| Crystal | Case | Functional | Remark | Result |
|---|---|---|---|---|
| Σ13 (431)[-111] symmetric tilt grain boundary in bcc Mo | uniaxial strain normal to the GB at 0 K (transverse lattice clamped), 40-site supercell, 2.7 Å minimum lateral extent, 13 Å between boundaries, 450 eV cutoff, strain measured from the clean bicrystal | r2SCAN | not fully relaxed | largest void radius at 15% strain (measured to the nearest nucleus) 2.6 angstrom; greatest lateral slip between neighboring atoms at 15% applied strain 0.2 angstrom |
| Cd occupying Al lattice sites at the Σ7 (321)[-111] symmetric tilt grain boundary in fcc Al | 0 K tensile test normal to the grain boundary with no lateral cell relaxation, one Cd atom for every 0.30 nm² of boundary, 52-site bicrystal model measuring 4.9 Å in its narrowest direction with a boundary every 14 Å, original gauge length for strain taken as the clean bicrystal's length | r2SCAN | not fully relaxed | largest void radius at 24% strain (measured to the nearest nucleus) 3.0 angstrom; greatest lateral slip between neighboring atoms at 24% applied strain 2.9 angstrom |